Calculations on the 193Ir Mössbauer spectrum of La₄Ir₃ in I4̄3d with r²SCAN yield a quadrupole splitting ΔEQ of Ir of -3.64 mm/s, a Vzz(Ir) of -23.6 ×10²¹ V/m² and a quadrupole asymmetry parameter for iridium of 0.00.

With r²SCAN, we obtain for the 197Au Mössbauer spectrum of V6CoAu in Pm-3 a quadrupole splitting ΔEQ of Au of 0.00 mm/s, a Vzz(Au) of -0.031 ×10²¹ V/m² and a quadrupole asymmetry parameter for gold of 0.00.